{"formula": "Ba₂BiAs₅", "sg": "Cm", "xc": "DFT-LDA", "remark": "doubtful: it includes the strain energy of another functional's geometry", "ΔH_mix relative to BaAs₃ (C2/m) and BaBi₃ (C2/m) [meV atom⁻¹]": 13.74}